Calculated properties

We ran DFT-r2SCAN on Zn2MoO4(SeO3) in P21 (remark: signs depend on the cell's orientation) and found that its piezoelectric charge constant (d34) is -2.5 pC/N and its piezoelectric charge constant (d36) is 5.2 pC/N.

When tetragonal SrMg₂V₂O₈ in I4₁cd is calculated with DFT-r2SCAN (remark: signs depend on the cell's orientation), the piezoelectric charge constant (d15) is -4.5 pC/N, the piezoelectric charge constant (d31) is -0.1 pC/N and the piezoelectric charge constant (d33) is -4.1 pC/N.

We ran DFT-r2SCAN on tetragonal Zn₄TeSe₂S in I-42m (remark: signs depend on the cell's orientation) and found that its piezoelectric charge constant (d14) is -0.2 pC/N and its piezoelectric charge constant (d36) is -0.4 pC/N.

We ran r²SCAN+rVV10 and r²SCAN on rhombohedral ordered Cd₀.₈Zn₀.₂Te in R3m (remark: signs depend on the cell's orientation) and found that its piezoelectric charge constant (d15) is 2.6 pC/N, its piezoelectric charge constant (d22) is 0.6 pC/N, its piezoelectric charge constant (d31) is 1.0 pC/N and its piezoelectric charge constant (d33) is -1.7 pC/N.

When monoclinic Cu₂MgSiTe₃S in Cm is calculated with r²SCAN+rVV10 and r²SCAN (remark: signs depend on the cell's orientation), the piezoelectric charge constant (d31) is -2.0 pC/N, the piezoelectric charge constant (d32) is 0.2 pC/N, the piezoelectric charge constant (d33) is 2.8 pC/N and the piezoelectric charge constant (d35) is 1.1 pC/N.

We ran r²SCAN and HSE06 on GdNiSb in F-43m (remark: signs depend on the cell's orientation) and found that its piezoelectric charge constant (d14) is 8.1 pC/N.

We ran DFT-r2SCAN on monoclinic CaTiSi₂O₇ in C2 (remark: signs depend on the cell's orientation) and found that its piezoelectric charge constant (d34) is -23.5 pC/N and its piezoelectric charge constant (d36) is 1.1 pC/N.

We ran DFT-r2SCAN on monoclinic Pb₄TiO₆ in Cc (remark: signs depend on the cell's orientation) and found that its piezoelectric charge constant (d31) is -15.8 pC/N, its piezoelectric charge constant (d32) is 5.8 pC/N, its piezoelectric charge constant (d33) is 19.9 pC/N and its piezoelectric charge constant (d35) is 1.7 pC/N.

We ran DFT-r2SCAN on tetragonal MgGaAlS₄ in I-4 (remark: signs depend on the cell's orientation) and found that its piezoelectric charge constant (d14) is -4.9 pC/N, its piezoelectric charge constant (d15) is -1.3 pC/N, its piezoelectric charge constant (d31) is -2.3 pC/N and its piezoelectric charge constant (d36) is -9.1 pC/N.

When triclinic Sr₄Sn₄O₁₁ in P1 is calculated with DFT-r2SCAN (remark: signs depend on the cell's orientation), the piezoelectric charge constant (d21) is 11.8 pC/N, the piezoelectric charge constant (d22) is 0.2 pC/N, the piezoelectric charge constant (d23) is 5.1 pC/N, the piezoelectric charge constant (d24) is 2.3 pC/N, the piezoelectric charge constant (d25) is -5.6 pC/N and the piezoelectric charge constant (d26) is -27.9 pC/N.

We ran DFT-r2SCAN on tetragonal Rb₄CdV₅O₁₅Cl in P4 (remark: signs depend on the cell's orientation) and found that its piezoelectric charge constant (d14) is -5.6 pC/N, its piezoelectric charge constant (d15) is -2.9 pC/N, its piezoelectric charge constant (d31) is 4.5 pC/N and its piezoelectric charge constant (d33) is -26.1 pC/N.

We ran r²SCAN+rVV10 and r²SCAN on tetragonal CdBeTe₂ in I-42d (remark: signs depend on the cell's orientation) and found that its piezoelectric charge constant (d14) is 1.4 pC/N and its piezoelectric charge constant (d36) is -0.7 pC/N.

We ran DFT-r2SCAN on monoclinic Cu₂CdGeTe₂S₂ in C2 (remark: signs depend on the cell's orientation) and found that its piezoelectric charge constant (d34) is -1.7 pC/N and its piezoelectric charge constant (d36) is -1.3 pC/N.

When orthorhombic barium indate in Pmm2 is calculated with DFT-r2SCAN (remark: signs depend on the cell's orientation), the piezoelectric charge constant (d15) is 6.0 pC/N, the piezoelectric charge constant (d24) is -12.1 pC/N, the piezoelectric charge constant (d31) is 2.5 pC/N, the piezoelectric charge constant (d32) is -7.2 pC/N and the piezoelectric charge constant (d33) is 4.8 pC/N.

When CaLaMnNbO6 in Pc is calculated with r²SCAN+U and HSE06 (remark: signs depend on the cell's orientation), the piezoelectric charge constant (d31) is -1.0 pC/N, the piezoelectric charge constant (d32) is 2.4 pC/N, the piezoelectric charge constant (d33) is -2.5 pC/N and the piezoelectric charge constant (d35) is 4.9 pC/N.

We ran DFT-r2SCAN on rhombohedral Ti₂Ru₃As₂ in R3m (remark: signs depend on the cell's orientation) and found that its piezoelectric charge constant (d15) is 3.7 pC/N, its piezoelectric charge constant (d22) is 2.5 pC/N, its piezoelectric charge constant (d31) is -1.0 pC/N and its piezoelectric charge constant (d33) is 1.5 pC/N.